We ran PBE+D3 on InGaSe₂ [R3m] and found that its hole mass (harmonic mean over directions) is 0.114 m_e.